Task: estimate the DFT-r2SCAN result for InZr4N3 [P63/mmc].
Answer: shear modulus 113 GPa and Young's modulus 281 GPa

Q: What does r2SCAN+rVV10 give for BaAs2Se4 [P21/c]?
A: The shear modulus is 14 GPa and the Young's modulus is 36 GPa.

Task: estimate the DFT-r2SCAN result for tetragonal tungsten bronze Ba3Nb5O15.
Answer: shear modulus 99 GPa and Young's modulus 249 GPa

Q: What does r2SCAN+rVV10 give for Lu2MgTe4 [#227]?
A: The shear modulus is 16 GPa and the Young's modulus is 43 GPa.

Task: estimate the DFT-r2SCAN result for CuZn2InSe4 [I-4].
Answer: shear modulus 27 GPa and Young's modulus 70 GPa

Q: What does DFT-r2SCAN give for Nb2BeSi [#11]?
A: The shear modulus is 138 GPa and the Young's modulus is 334 GPa.

Task: estimate the DFT-r2SCAN result for BaSBr [#71].
Answer: shear modulus 8 GPa and Young's modulus 22 GPa

Q: What does r2SCAN+D3 give for Nb3Te2 [#139]?
A: The shear modulus is 35 GPa and the Young's modulus is 89 GPa.

Task: estimate the DFT-r2SCAN result for Fe3Co3Si2 [#160].
Answer: shear modulus 126 GPa and Young's modulus 321 GPa

Task: estimate the DFT-r2SCAN result for beta-Ag2Te.
Answer: shear modulus 16 GPa and Young's modulus 43 GPa

Q: What does r2SCAN+D4 give for Bi2GeO5 [#36]?
A: The shear modulus is 46 GPa and the Young's modulus is 115 GPa.

Q: What does r2SCAN+rVV10 give for Ca3Ni8In4 [#186]?
A: The shear modulus is 39 GPa and the Young's modulus is 104 GPa.

Q: What does DFT-r2SCAN give for LiTaSiO5 [#14]?
A: The shear modulus is 66 GPa and the Young's modulus is 171 GPa.

Q: What does DFT-r2SCAN give for LaRh2B2 [#70]?
A: The shear modulus is 50 GPa and the Young's modulus is 137 GPa.

Task: estimate the DFT-r2SCAN result for Ni3CuN [Pm-3m].
Answer: shear modulus 81 GPa and Young's modulus 216 GPa

Q: What does DFT-r2SCAN give for Cu2CdSnSe2S2 [#5]?
A: The shear modulus is 24 GPa and the Young's modulus is 64 GPa.

Q: What does DFT-r2SCAN give for Ca5LaPd6 [#65]?
A: The shear modulus is 25 GPa and the Young's modulus is 65 GPa.

Task: estimate the r2SCAN+rVV10 result for MgHfO3 [R-3].
Answer: shear modulus 84 GPa and Young's modulus 214 GPa

Q: What does DFT-r2SCAN give for TaWMo [#42]?
A: The shear modulus is 105 GPa and the Young's modulus is 279 GPa.

Q: What does DFT-r2SCAN give for Na3Sr2TaO6 [Fddd]?
A: The shear modulus is 40 GPa and the Young's modulus is 101 GPa.

Q: What does DFT-r2SCAN give for TaNb2Mo2 [Cmcm]?
A: The shear modulus is 59 GPa and the Young's modulus is 163 GPa.

Q: What does r2SCAN+rVV10 give for Bi3TeSe3 [#11]?
A: The shear modulus is 10 GPa and the Young's modulus is 27 GPa.

Q: What does DFT-r2SCAN give for Pu2B3C2 [#65]?
A: The shear modulus is 84 GPa and the Young's modulus is 211 GPa.

Task: estimate the r2SCAN+rVV10 result for Hg5Te4S [#82].
Answer: shear modulus 13 GPa and Young's modulus 36 GPa

Q: What does DFT-r2SCAN give for Lu3BiO6 [#148]?
A: The shear modulus is 60 GPa and the Young's modulus is 160 GPa.

Task: estimate the DFT-r2SCAN result for V2CAs [P63/mmc].
Answer: shear modulus 130 GPa and Young's modulus 326 GPa

Q: What does DFT-PBEsol give for Y4N3 [R-3m]?
A: The shear modulus is 65 GPa and the Young's modulus is 163 GPa.

Q: What does DFT-r2SCAN give for MnP-type ZrTe [Pnma]?
A: The shear modulus is 49 GPa and the Young's modulus is 125 GPa.

Q: What does DFT-r2SCAN give for CaRu2Al2B [P4/mmm]?
A: The shear modulus is 84 GPa and the Young's modulus is 208 GPa.

Q: What does r2SCAN+rVV10 give for La6Ir3Sn [#11]?
A: The shear modulus is 18 GPa and the Young's modulus is 50 GPa.

Task: estimate the DFT-PBEsol result for Mg2HgCdS4 [#121].
Answer: shear modulus 17 GPa and Young's modulus 47 GPa

Task: estimate the r2SCAN+rVV10 result for RbBiO2 [#15].
Answer: shear modulus 17 GPa and Young's modulus 44 GPa